DFT results

r2SCAN predicts that NiFe2Ru in P4/mmm, No. 123 (remark: doubtful: it includes the strain energy of another functional's geometry) has a formation energy of 0.13 eV/atom.

PBE predicts that the point defect V_Cr^0 in CrSi2 in I4/mmm, No. 139 (simulation box of 27 atoms) has a mean outward shift of the defect site's first shell of neighbours of -0.015 Å and a largest shift of a host atom of 0.032 Å.

HSE06@PBE predicts that the (010) surface of SnGeSi4 in Imm2 (8.0 Å film, hydrogen-capped) has an electron affinity of 3.30 eV.

PBE gives Ni5Pt in Cmmm, No. 65 a density of states within about 0.2 eV of the Fermi level of 1.640 states/eV per atom, a spin polarisation near the Fermi level of -75.41 % and a largest spin moment on one atom of 0.686 μB.